DFT results

rhombohedral MoS₂, Pt interstitial, best-case growth conditions for incorporation, μ_Pt = -0.09 eV with the elemental standard state as zero | r2SCAN+rVV10 with HSE06 band edges (remark: a lower state may be missing; not checked against measurements) | formation energy with Fermi level at valence band top (charge 0) 1.98 eV | formation energy with Fermi level in mid gap 1.98 eV
P-doped Σ19(331)[11̄0] symmetric tilt GB of fcc Cu, A = 1.11 nm² per solute | RPBE (remark: the same calculation in r2SCAN missed its lab check) | segregation energy from a substitutional site in bulk Cu (negative if bound) (most stable site) -0.44 eV
diamond cubic Si in Fd-3m, B on Si's site next to Te on Si's site, net spin 0 μB at charge +1 and 1 μB at charge 0 | DD-r2SCAN (remark: depends on the cell's size; such values missed their lab check) | vertical emission energy if radiative (electron capture at charge +1) 0.14 eV | vertical photoionization energy (electron release from charge 0) 0.19 eV | vertical emission energy if radiative (hole capture at charge 0) 0.96 eV | vertical photoionization energy (hole release from charge +1) 1.01 eV
α-cristobalite SiO₂(101) with 4.9 Q³ silanols/nm², I atom (bonded to Al; accepting an H bond from O; one of 3 alike) of intact adsorbed AlI3, at a coverage of 0.61/nm² | r2SCAN+rVV10 | bond length I-Al 2.50 Å | hydrogen-bond length from H to its acceptor (accepted from O) 2.88 Å | height above the adsorbate-free surface's top heavy atom 1.9 Å
InGaZnO₄ (amorphous, surface OH: 6.9 nm⁻²), band of the C-C stretch of CH3 bonded to C (mixed with the O-C stretch of CH bonded to two C and O; the lower in wavenumber of 2 such; one mode per cell) at the reacting site after the step O-AlMe(OiPr)* + H2O → O-Al(OH)(OiPr)* + CH4 (earlier: AlMe2(OiPr) monomer binds at O-H and loses Me as CH4), lateral cell size 1.2 nm² | rev-vdW-DF2 (remark: not checked against measurements; one small patch, and a learned potential made the glass; the product may have lower forms) | infrared intensity (per cell, field normal to the surface) 10 km/mol
alpha-Al2O3 in R-3c, C on O's site next to F on O's site, in its lowest form at each charge | DD-r2SCAN (remark: the pair may not be bound; not checked against measurements) | relaxation volume (charge +2, Fermi level at the valence band top) 7.8 Å³ | relaxation volume (charge +2, Fermi level at the conduction band bottom) 23.9 Å³
rock-salt PbS, K interstitial, chemical potentials referenced to the elemental phases | r2SCAN+rVV10 with HSE06 band edges (remark: a lower state may be missing; not checked against measurements) | formation energy with Fermi level in mid gap 0.68 eV | most stable charge with Fermi level in mid gap 1 e
a free-standing (010) film of 6 cation layers cut from non-polar orthorhombic (Pbcn) ZrO2, indexed on a 5.0 × 5.6 × 5.2 Å cell, with 1 H2O taken up on each face per 26 Å² cell | r2SCAN+rVV10 (remark: not checked against measurements) | energy of the crystal that it was cut from relative to the bulk monoclinic (P21/c) phase 142.5 meV per cation
ZB GaAs, Nb substituting for Ga, total spin moment of 1 μB in the +1 charge state and 2 μB in the 0 charge state | r2SCAN + one-dimensional multiphonon theory with HSE06 coupling (remark: other routes probably dominate; such values missed their lab check badly, and real capture can be far faster) | direct multiphonon capture cross-section at 300 K (hole capture at charge 0) 6.9e-18 cm²
Ta2C in P-3m1, interstitial F, most stable site, F next to 4 Ta | r2SCAN | shortest F-Ta distance 1.99 Å | distance of F from the nearest ideal Ta site 1.79 Å
Pca2₁ Hf₀.₅Zr₀.₅O₂ with 3.12% Ba on cation sites, compensated by vacancies on 1.56% of O sites, film orientation (001), biaxial strain +3%, one Zr₁₆Hf₁₅BaO₆₃ SQS, switching path: uniform, via Pbcm, oxygen through the cation planes | r2SCAN+rVV10 | mean travel of the anions relative to the cations 0.757 Å | effective charge of an anion over its travel -2.12 e
amorphous In-Ga-Zn oxide (In:Ga:Zn = 2:1:3), O atom (bonded to 1 In, 1 Ga and 2 Zn; 3.08 Å from the defect) at an O vacancy (charge +2; the missing O was bonded to 2 In and 1 Zn; nearest metals Zn at 2.3 Å, In at 2.3 Å, In at 2.8 Å, In at 3.1 Å and In at 3.2 Å) | r2SCAN (remark: such values missed their lab check; a learned potential made the glass) | quadrupole coupling C_Q of ¹⁷O 2.46 MHz | field-gradient asymmetry η 0.68
otherwise Cl-covered Ge(001)-2×1, reaction CH3* + H* → CH4(g) (recombinative desorption) at the two atoms of one dimer (Ge-CH3 and Sn-H), 2.56 nm² cell | HSE06-D3(BJ)//r2SCAN+rVV10 with a ωB97M-V cluster correction (remark: r2SCAN+rVV10 missed its lab check on barriers; the surface rearranged as it relaxed) | activation barrier 2.17 eV | reverse barrier (from the adsorbed products) 1.65 eV
a single W adatom at a close-packed step of Rh(100) | transition-state theory on r2SCAN+rVV10 with PBEsol's prefactor (remark: this method missed its lab check on barriers; the adatom is metastable, as it's lower once it enters or rearranges the surface; the program warned about an electronic state; the slab's magnetism may be an artefact) | rate per path of descending the step by a hop (25 °C) 9.5e-25 s⁻¹ | rate per path of descending the step by a hop (100 °C) 2e-17 s⁻¹ | rate per path of descending the step by a hop (250 °C) 4.3e-09 s⁻¹ | rate per path of descending the step by a hop (400 °C) 0.00018 s⁻¹
SiH₂CH₃ adsorbed on Si-terminated Mo₃Si(110) precovered with 5.9 I per nm², simulation cell of 1.35 nm² in the surface plane | r2SCAN+rVV10//rev-vdW-DF2 (remark: the same calculation in rev-vdW-DF2 missed its lab check on clean surfaces) | formation energy (against CH4(g), SiH4(g) and H2(g)) 0.26 eV | change in adsorption energy from the clean surface (positive if weaker) 1.46 eV
clean InP(001)-2×4 with heterodimers, reaction As(CH3)3(g) → As(CH3)2* + CH3* (dissociative adsorption; As(CH3)2 goes to the P atom and CH3 to the In atom) at the two atoms of one dimer (bare In and bare P), periodic cell with a 2.77 nm² cross section | transition-state theory on RPBE//r2SCAN+rVV10 (remark: r2SCAN+rVV10 missed its lab check on barriers) | log10 of the rate of crossing the barrier in s⁻¹ (from the gas at 1 Torr, per free site, 400 °C) -11.8 | log10 of the rate of crossing the barrier in s⁻¹ (from the gas at 1 Torr, per free site, 550 °C) -9.2 | log10 of the rate of crossing the barrier in s⁻¹ (from the gas at 1 Torr, per free site, 700 °C) -7.4 | log10 of the rate constant of crossing the barrier in s⁻¹ (from the adsorbed state, 400 °C) -2.8 | log10 of the rate constant of crossing the barrier in s⁻¹ (from the adsorbed state, 550 °C) 0.0 | log10 of the rate constant of crossing the barrier in s⁻¹ (from the adsorbed state, 700 °C) 2.0
wurtzite GaN in #186, complex of Be substituting for Ga and a Ga vacancy defect, charge -1, spin 3/2, about C1 symmetry, nucleus: Ga with 4 N at 1.93 to 1.97 Å, 1.93 Å from the atom with the most spin | HSE06 | quadrupole coupling eQVzz/h of ⁶⁹Ga -10.3 MHz | field-gradient asymmetry η 0.67 | net spin on the atom (in its Voronoi cell) -0.002 electrons | net s spin on the atom (in its PAW sphere) -0.006 electrons | net p spin on the atom (in its PAW sphere) -0.011 electrons | net d spin on the atom (in its PAW sphere) 0.011 electrons
quartz-type GeO₂, complex of Al substituting for Ge and Si substituting for Ge, charge +1, spin 1, about C1 symmetry, nucleus: Al with 4 O at 1.68 to 1.84 Å, part of the defect, 1.84 Å from the atom with the most spin | PBEsol on HSE06 geometries | quadrupole coupling eQVzz/h of ²⁷Al -14.9 MHz | net spin on the atom (in its Voronoi cell) -0.014 electrons
diamond-cubic Ge in #227, substitutional Pd dopant, total spin moment of 0 μB in the 0 charge state and 1 μB in the -1 charge state | HISS (remark: the spin is unsure; the carrier changes its orbital on the way; from an extrapolated curve; such barriers missed their lab check, and real ones can be far lower) | classical capture barrier from the configuration-coordinate curves (electron capture at charge 0) 0.49 eV
amorphous multicomponent oxide with In, Ga and Zn cations in a mole ratio of 5:1:6, O atom (bonded to 3 In and 1 Zn; 3.26 Å from the defect) at an O vacancy holding one H (charge -1; as H on metal; the missing O was bonded to 3 In and 1 Zn; nearest metals Zn at 1.7 Å, In at 1.9 Å, In at 2.7 Å, Zn at 3.1 Å and In at 3.2 Å) | HSE06 on r2SCAN geometries (remark: such values missed their lab check; a learned potential made the glass; metals trap two of the electrons, and in HSE06 such forms are almost never as stable as charge +1) | quadrupole coupling C_Q of ¹⁷O -1.79 MHz
amorphous In-Ga-Zn oxide (In:Ga:Zn = 2:1:2), Ga atom (bonded to 5 O at 1.83 to 2.16 Å), defect-free, quenched sample 7 | LAK on r2SCAN geometries (remark: such values missed their lab check; a learned potential made the glass) | quadrupole coupling C_Q of ⁷¹Ga 22.1 MHz
O-vacancy defect with H and F added, near the a-HfO₂/a-SiO₂ heterointerface, distance from interface 1 into the amorphous HfO₂: 0.3 Å | r2SCAN (remark: one site in one model; this method missed its lab check) | O-H bond length (charge state +2) 1.007 Å | harmonic O-H stretch wavenumber (charge state +2) 2925 cm-1 | anharmonic O-H stretch wavenumber (charge state +2) 2500 cm-1 | harmonic O-D stretch wavenumber (charge state +2) 2129 cm-1 | anharmonic O-D stretch wavenumber (charge state +2) 1911 cm-1
amorphous In-Ga-Zn oxide (In:Ga:Zn = 1:4:1), Ga atom (bonded to 4 O at 1.83 to 1.91 Å) (the 3rd highest in coupling of 3 such), defect-free, quenched sample 8 | r2SCAN with semicore states (remark: such values missed their lab check; a learned potential made the glass) | quadrupole coupling C_Q of ⁷¹Ga -21.4 MHz
OH-terminated m-HfO₂(1̄11) (terminal OH: 2.3 nm⁻², bridging OH: 2.3 nm⁻²), C atom (bonded to 3 H and Si; one of 3 alike) of intact adsorbed SiMe3F, at a coverage of 0.76/nm² | r2SCAN ΔSCF on r2SCAN+rVV10 geometries (remark: not checked against measurements; at best metastable, as a reacted form is lower) | core-level C 1s binding-energy shift (relative to C bonded to 3 H and Si in gaseous SiMe3F) -0.09 eV | initial-state part of the C 1s shift (relative to C bonded to 3 H and Si in gaseous SiMe3F) 0.73 eV | final-state (screening) part of the C 1s shift (relative to C bonded to 3 H and Si in gaseous SiMe3F) -0.82 eV
gas-phase ion-pair formation e⁻ + FeCpEt(CO)2 → FeEt(CO)2⁺ + Cp⁻ + e⁻ | r2SCAN-D4//ωB97X-D3(BJ) (remark: not checked against measurements) | thermochemical threshold energy at 0 K 9.08 eV
first-order saddle point along the gas-phase oxidative-addition pathway from W(CO)₅ + HF to WHF(CO)₅, S = 0 pathway | ωB97X-D3(BJ) | F-H distance (breaking bond) 1.41 Å | F-H Mayer bond order (breaking bond) 0.25 | W-F distance (forming bond) 2.18 Å | W-F Mayer bond order (forming bond) 0.46 | W-H distance (forming bond) 1.76 Å | W-H Mayer bond order (forming bond) 0.45
FE-phase ZrO₂ (Pca21) with [Al] = 6.25% of cation sites, compensating [V_O] = 1.56% of O sites and the dopants filling consecutive cation c-planes one by one, uniform switching with interconversion of polar and spacer layers, Zr₃₀Al₂O₆₃ supercell, no external stress | r2SCAN+rVV10 | mean travel of the anions relative to the cations 0.471 Å | effective charge of an anion over its travel -1.95 e
Ga-Zn-O in the amorphous phase (Ga:Zn at. ratio 2:1), O atom (bonded to 2 Ga and 2 Zn; to 2 Ga and 1 Zn without the defect; 2.59 Å from the defect) at an O vacancy (charge 0; the missing O was bonded to 2 Ga and 1 Zn; nearest metals Ga at 1.4 Å, Ga at 1.6 Å, Zn at 2.4 Å, Ga at 3.1 Å and Ga at 3.3 Å) | r2SCAN (remark: such values missed their lab check; a learned potential made the glass) | quadrupole coupling C_Q of ¹⁷O -4.04 MHz | field-gradient asymmetry η 0.29
Ga-Zn-O in the amorphous phase (Ga:Zn at. ratio 1:5), O atom (of a hydroxyl; neighbours Zn at 1.94 Å (which has 4 O), Zn at 2.08 Å (4 O), Zn at 2.12 Å (4 O); H at 0.967 Å; 0.97 Å from the defect) at interstitial H (charge +1; as a hydroxyl; nearest metals Zn at 2.4 Å, Zn at 2.6 Å, Zn at 2.6 Å, Zn at 2.6 Å and Zn at 2.7 Å) | r2SCAN with half a core hole (remark: such values missed their lab check; a learned potential made the glass) | shift of the onset of the O K-edge absorption (relative to the same atom without the defect) 2.11 eV | shift of the centroid of the O K-edge absorption (relative to the same atom without the defect) 1.27 eV
interstitial H in non-crystalline In-Ti oxide of metal ratio In:Ti = 5:1, mean across O sites with 4 In in the first coordination shell | r2SCAN (remark: a learned potential made the glass; not checked against measurements) | energy relative to the average O site (charge +1) 0.11 eV
bare TiN(100) surface, N atom (bonded to 2 H and C, and to Ti of the surface) of intact adsorbed MeNH2, at a coverage of 0.86/nm² | r2SCAN+rVV10 | bond length N-H 1.02 Å | bond length N-C 1.47 Å | bond length N-Ti (to the surface) 2.28 Å | height above the adsorbate-free surface's top heavy atom 2.2 Å
P_O defect in a free-standing BiOCl monolayer | r2SCAN+rVV10 + spin-orbit coupling (remark: such values missed their lab check) | transition level above valence band (+1/-1) 1.89 eV | transition level below conduction band (+1/-1) 0.96 eV | transition level relative to the vacuum level (+1/-1) -5.85 eV